Calculated properties

Q: What does RPBE at r2SCAN's lattice give for a C–Sn defect pair (C_i–Sn_Si) in diamond cubic silicon (charge +1, Cs symmetry)?
A: The average C–Si bond length (3 bonds of the defect C, 64-site supercell, single k-point) is 1.811 Å.